1. AgCo(SeO4)2 (C2/m): r²SCAN+U volume 13.3 Å³ per atom
2. Rh8InSb2 (Immm): r2SCAN volume 16.0 Å³ per atom